Computed values

At the SevenNet-l3i5 (machine-learned potential) level, a two-dimensional crystal of tantalum disulphide (TaS2) shows a mean in-plane stiffness (2D Young's modulus) of 76.04 N/m.